DFT results

Formula  Symmetry  observed  Functional  Remark  Energy of formation [eV per atom]
Fe2InSi  P4/mmm  -  WC  doubtful: it includes the strain energy of another functional's geometry  -0.12
Hf8Pt  I4/mmm  -  r2SCAN+rVV10  -  -0.12
HfZrSnTe6  P3m1  -  r2SCAN+rVV10  -  -0.72
TiMoAs2  Pmc2_1  -  PBEsol  -  -0.64
Ru2NiCu2Al5  Cm  -  r2SCAN+rVV10  -  -0.37
ZrNbPt2Pd4  P4/mmm  -  TPSS  doubtful: it includes the strain energy of another functional's geometry  -0.64
Cd2Pb2SbPAs2  P1  -  PET-OMAD-S (machine-learned potential)  -  0.13
ThPb  P4/mmm  -  PET-OMat-S (machine-learned potential)  -  -0.28
MgAg2F12  P-4m2  -  r2SCAN+D3(BJ)  doubtful  -1.27
Ga2Sc2Se3Te3  P2/m  -  r2SCAN+D3(BJ)  -  -1.04
chalcopyrite copper gallium telluride  -  formation enthalpy = -168.2 kJ/mol  PET-OMAD-S+D3(BJ) (machine-learned potential)  -  -0.14
HfTiFe3As2  R3m  -  revTPSS  -  -0.55
Al4SnSiSe2  I-4  -  PBEsol+D3(BJ)  doubtful: it includes the strain energy of another functional's geometry  -0.15
Sc4RhAg3  P4/mmm  -  HSE06  -  -0.51
Pb3In2O5Se  P4/mmm  -  LDA  doubtful: it includes the strain energy of another functional's geometry  -1.25
DyPo  R-3m  -  PBEsol  -  -1.23
LaPt4Al2  I4/mmm  -  PBEsol  -  -0.95
YbRuIn2  Cmcm  -  rMS-RPBEl  doubtful: it includes the strain energy of another functional's geometry  -0.28
Pb3ZnSe4  R-3m  -  HSE06  -  -0.55
ZrFe2Ge  Fm-3m  -  PBEsol  -  -0.42
Zn3SSe2  P3m1  -  TPSS  doubtful: it includes the strain energy of another functional's geometry  -0.69
Sn2GeSi  R3m  -  BEEF-vdW  doubtful: it includes the strain energy of another functional's geometry  0.15
Y3Sc3AsS5  Cm  -  r²SCAN  -  -2.13
TiZnAl  P6_3/mmc  -  HSE06  -  -0.32